Q: What does GGA-PBEsol give for CNTi$_{4}$(100) surface in I$\bar{4}$m2, tetragonal (4.2 Å slab)?
A: The surface energy per unit area is 2.05 J/m^2.

Q: What does GGA-PBE give for the (010) surface of Cs4RbF5 in C2/m (6.4 Å film)?
A: The surface energy per unit area is 0.27 J/m^2.

Task: estimate the PBE+D3(BJ) result for a (100)-oriented surface of BaSrSi$_{4}$ (barium strontium silicide) in I$\bar{4}$m2, tetragonal (9.0 Å slab) (remark: doubtful: it includes the strain energy of another functional's geometry).
Answer: surface energy per unit area 0.98 J/m^2

Task: estimate the GGA-PBEsol result for the (110) surface of Fe2CoAl in P4/mmm (3.9 Å film).
Answer: surface energy per unit area 2.29 J/m^2

Task: estimate the r²SCAN result for a (110)-oriented surface of Ru$_{2}$ZnGe (ruthenium zinc germanide) in P4/mmm, tetragonal (8.4 Å slab).
Answer: surface energy per unit area 1.77 J/m^2

Task: estimate the GGA-PBE result for B2 AgMg(110) surface in Pm$\bar{3}$m, cubic (9.3 Å slab) (remark: doubtful: it includes the strain energy of another functional's geometry).
Answer: surface energy per unit area 0.83 J/m^2

Task: estimate the PBE+D3 result for AsGaILi(11$\bar{2}$0) surface in R3m, rhombohedral (10.4 Å slab) (remark: doubtful: it includes the strain energy of another functional's geometry).
Answer: surface energy per unit area 0.48 J/m^2

Task: estimate the GGA-PBE result for LaOS(110) surface in Cmce, orthorhombic (10.9 Å slab).
Answer: surface energy per unit area 0.82 J/m^2

Q: What does GGA-PBEsol give for a (110)-oriented surface of InLiO (indium lithium oxide) in P4/mmm, tetragonal (10.4 Å slab) (remark: doubtful: it includes the strain energy of another functional's geometry)?
A: The surface energy per unit area is 0.46 J/m^2.

Q: What does PET-MAD-S 1.6 (machine-learned potential) give for a (010)-oriented surface of WRuP$_{2}$ (tungsten ruthenium phosphide) in Pmn2$_{1}$, orthorhombic (11.6 Å slab)?
A: The surface energy per unit area is 2.39 J/m^2.

Q: What does PET-OMat-S (machine-learned potential) give for intermetallic WMn(010) surface in Cmmm, orthorhombic (10.7 Å slab)?
A: The surface energy per unit area is 2.81 J/m^2.

Q: What does GGA-PBE give for a (10$\bar{1}$0)-oriented surface of VMoAs$_{2}$ (vanadium molybdenum arsenide) in P$\bar{3}$m1, trigonal (11.4 Å slab)?
A: The surface energy per unit area is 1.28 J/m^2.

Task: estimate the MACE-MPA-0 (machine-learned potential) result for a (010)-oriented surface of ScGaAl$_{2}$N$_{4}$ (scandium gallium aluminum nitride) in Cm, monoclinic (8.1 Å slab).
Answer: surface energy per unit area 1.54 J/m^2

Task: estimate the DFT-LDA result for intermetallic Nb$_{2}$W$_{3}$Mo$_{2}$(100) surface in C2/m, monoclinic (9.9 Å slab) (remark: doubtful: the reference from which the result counts may be unsound).
Answer: surface energy per unit area 3.53 J/m^2

Q: What does GGA-PBEsol give for tetragonal barium plumbate(100) surface in I4/mcm, tetragonal (6.0 Å slab)?
A: The surface energy per unit area is 0.70 J/m^2.

Task: estimate the GGA-PBE result for the (010) surface of NbTiGe2 in Cmmm (4.8 Å film).
Answer: surface energy per unit area 0.93 J/m^2

Q: What does DFT-LDA give for a (110)-oriented surface of TaNbC$_{2}$ (tantalum niobium carbide) in P4/mmm, tetragonal (8.9 Å slab) (remark: doubtful: it includes the strain energy of another functional's geometry)?
A: The surface energy per unit area is 1.93 J/m^2.

Q: What does optB88-vdW give for the (010) surface of AlBN2 in Cm (6.7 Å film) (remark: doubtful: it includes the strain energy of another functional's geometry)?
A: The surface energy per unit area is 2.48 J/m^2.

Task: estimate the revPBE result for intermetallic PdAu(100) surface in P4/nmm, tetragonal (8.6 Å slab) (remark: doubtful: it includes the strain energy of another functional's geometry).
Answer: surface energy per unit area 1.08 J/m^2

Task: estimate the GGA-PBEsol result for intermetallic Pt$_{3}$Pd$_{2}$(100) surface in C2/m, monoclinic (8.0 Å slab).
Answer: surface energy per unit area 1.89 J/m^2

Q: What does r²SCAN give for GeSe$_{2}$Sn(11$\bar{2}$0) surface in R3m, rhombohedral (8.2 Å slab) (remark: doubtful: it includes the strain energy of another functional's geometry)?
A: The surface energy per unit area is 0.18 J/m^2.

Task: estimate the DFT-LDA result for α-quartz silicon dioxide(0001) surface (5.5 Å slab) (remark: doubtful: it includes the strain energy of another functional's geometry).
Answer: surface energy per unit area 2.57 J/m^2
When SiO2 (quartz, P3121) is measured, the mean surface energy is 0.78 J/m² (powder).

Task: estimate the DFT-LDA result for the (101) surface of Ni2B in I4/mcm (8.1 Å film) (remark: doubtful: it includes the strain energy of another functional's geometry).
Answer: surface energy per unit area 2.95 J/m^2

Task: estimate the PBEsol+D3(BJ) result for a (010)-oriented surface of Ag$_{3}$In$_{2}$BiO$_{6}$ (silver indium bismuth oxide) in C2/m, monoclinic (5.1 Å slab) (remark: doubtful: it includes the strain energy of another functional's geometry).
Answer: surface energy per unit area 1.30 J/m^2